{"compound": "La4N2Se3", "space_group": "#15", "system": "(1 0 1) slab, outermost layer N, subsurface LaSe, from the bulk band edges", "method": "DFT-HSE06", "electron affinity [eV]": 2.30}
{"compound": "SiC", "space_group": "F-43m", "system": "Mg migration by the interstitial mechanism, 3C, charge +2", "method": "DFT-r2SCAN", "migration barrier (in all three dimensions) [eV]": 2.61}
{"compound": "La4Ge3", "space_group": "I-43d", "system": "(100) surface, ending in 2 La over 2 Ge", "method": "DFT-r2SCAN", "work function [eV]": 2.68}
{"compound": "CuAl3As2Se2", "space_group": "P-4m2", "system": "Cu vacancy", "method": "r2SCAN with HSE06 band edges", "transition level above valence band (0/-1) [eV]": 0.14, "transition level below conduction band (0/-1) [eV]": 1.89}